DFT results

layer of adsorbed N atoms on Mo/Si-terminated tetragonal MoSi2(110), periodic surface cell of 1.25 square nanometres | r2SCAN+rVV10//rev-vdW-DF2 (remark: not checked against measurements; the surface itself rearranges; may be far too high, as forms that rebuild the surface were set aside) | integral formation energy per adsorbate at 12.0 nm⁻², referred to gaseous N2: -0.58 eV | integral formation energy per adsorbate at 13.6 nm⁻², referred to gaseous N2: -0.46 eV | integral formation energy per adsorbate at 16.8 nm⁻², referred to gaseous N2: -0.19 eV
C/NiSi(111) adlayer system with atomic C on the mixed Ni/Si termination, periodic surface cell of 1.16 square nanometres | rev-vdW-DF2 (remark: not checked against measurements) | mean formation energy per adsorbate at 0.9 per nm², against CH4(g) and H2(g): 1.96 eV | mean formation energy per adsorbate at 5.2 per nm², against CH4(g) and H2(g): 1.97 eV
nitrogen adatom layer on the silicon-terminated (111) surface of TiSi2 in the C54 structure, periodic surface cell of 1.36 square nanometres | r2SCAN+rVV10//rev-vdW-DF2 (remark: not checked against measurements; the surface itself rearranges; at best metastable in rev-vdW-DF2; lies above a mixture of thinner and denser layers in rev-vdW-DF2) | integral formation energy per adsorbate at 11.0 nm⁻², referred to gaseous N2: -1.26 eV
adlayer of Cp on Si-terminated NiSi2(111), periodic surface cell of 1.15 square nanometres | RPBE//rev-vdW-DF2 (remark: not checked against measurements) | mean formation energy per adsorbate at 0.9 per nm², against CH4(g) and H2(g): 6.52 eV | mean formation energy per adsorbate at 1.7 per nm², against CH4(g) and H2(g): 6.74 eV | mean formation energy per adsorbate at 2.6 per nm², against CH4(g) and H2(g): 6.91 eV | mean formation energy per adsorbate at 3.5 per nm², against CH4(g) and H2(g): 7.05 eV | mean formation energy per adsorbate at 4.3 per nm², against CH4(g) and H2(g): 7.25 eV | mean formation energy per adsorbate at 5.2 per nm², against CH4(g) and H2(g): 7.43 eV
SiH3 adlayer on the Ni-terminated δ-Ni2Si(100) surface (lattice parameters b < a < c), periodic surface cell of 1.05 square nanometres | RPBE//rev-vdW-DF2 (remark: not checked against measurements) | mean formation energy per adsorbate at 1.0 per nm², against SiH4(g) and H2(g): -1.30 eV | mean formation energy per adsorbate at 1.9 per nm², against SiH4(g) and H2(g): -1.31 eV | mean formation energy per adsorbate at 2.9 per nm², against SiH4(g) and H2(g): -1.00 eV | mean formation energy per adsorbate at 3.8 per nm², against SiH4(g) and H2(g): -0.85 eV | mean formation energy per adsorbate at 4.8 per nm², against SiH4(g) and H2(g): -0.74 eV | mean formation energy per adsorbate at 5.7 per nm², against SiH4(g) and H2(g): -0.52 eV
(CH3)3CN adsorbed on Mo(321), periodic surface cell of 1.67 square nanometres | RPBE//rev-vdW-DF2 (remark: not checked against measurements) | ΔEf per adsorbate at θ = 0.6 nm⁻² (ref. CH4(g), NH3(g), H2(g)): 2.58 eV | ΔEf per adsorbate at θ = 1.2 nm⁻² (ref. CH4(g), NH3(g), H2(g)): 2.61 eV | ΔEf per adsorbate at θ = 1.8 nm⁻² (ref. CH4(g), NH3(g), H2(g)): 2.66 eV | ΔEf per adsorbate at θ = 2.4 nm⁻² (ref. CH4(g), NH3(g), H2(g)): 2.70 eV | ΔEf per adsorbate at θ = 3.0 nm⁻² (ref. CH4(g), NH3(g), H2(g)): 2.92 eV | ΔEf per adsorbate at θ = 3.6 nm⁻² (ref. CH4(g), NH3(g), H2(g)): 3.11 eV
CoSi2(110) slab with Co/Si termination and an OH adsorbate layer, periodic surface cell of 1.21 square nanometres | r2SCAN+rVV10//rev-vdW-DF2 (remark: not checked against measurements; the surface itself rearranges; may be far too high, as forms that rebuild the surface were set aside) | mean formation energy per adsorbate at 14.0 per nm², against H2O(g) and H2(g): -0.94 eV
SiH3 adsorbed on Ru(10-11), periodic surface cell of 0.93 square nanometres | optB88-vdW//rev-vdW-DF2 (remark: at best metastable in rev-vdW-DF2) | mean formation energy per adsorbate at 1.1 per nm², against SiH4(g) and H2(g): -2.40 eV | mean formation energy per adsorbate at 2.2 per nm², against SiH4(g) and H2(g): -2.35 eV | mean formation energy per adsorbate at 3.2 per nm², against SiH4(g) and H2(g): -2.29 eV | mean formation energy per adsorbate at 4.3 per nm², against SiH4(g) and H2(g): -2.24 eV | mean formation energy per adsorbate at 5.4 per nm², against SiH4(g) and H2(g): -2.07 eV | mean formation energy per adsorbate at 6.5 per nm², against SiH4(g) and H2(g): -1.62 eV